Computed values

Q: What does r²SCAN give for the (11-20) surface of RhPd (P3m1) (8.1 Å film)?
A: The mean nearest-neighbour (NN) spacing is 2.609 Å, the vertical distance between the film's topmost and bottommost nuclei is 6.812 Å and the minimum distance between any two atoms is 2.510 Å.